Calculated properties

We ran HSE06 band edges on the r2SCAN+rVV10 line-up on the Pt(001)/P4mm-PbTiO<sub>3</sub>(001)/Pt(001) junction in short circuit (17 cation layers, PbO-terminated, -1% biaxial strain, fcc Pt strained to match the film, abrupt interfaces, single domain) (remark: this method missed its lab check) and found that its electron barrier (interface that the polarization points away from) is 1.88 eV, its electron barrier (interface that the polarization points toward) is 1.46 eV, its hole barrier (interface that the polarization points away from) is 1.07 eV and its hole barrier (interface that the polarization points toward) is 1.50 eV.

When a shorted metal-ferroelectric-metal structure of Pca2_1 Hf<sub>0.5</sub>Zr<sub>0.5</sub>O<sub>2</sub>(001) with W(110) as top and bottom electrodes (8 cation planes thick, ordered alloy, bcc W strained to fit the film, abrupt single-domain model, polarization counted from cubic fluorite, with 1/2 O added and 1/2 H added for each outermost cation at its top interface, polarized toward the top interface) is calculated with PBEsol on r2SCAN+rVV10 geometries (remark: the same calculation in HSE06 missed its lab check), the electron barrier (interface that the polarization points away from) is 1.31 eV, the electron barrier (interface that the polarization points toward) is 1.40 eV, the hole barrier (interface that the polarization points away from) is 2.74 eV and the hole barrier (interface that the polarization points toward) is 2.65 eV.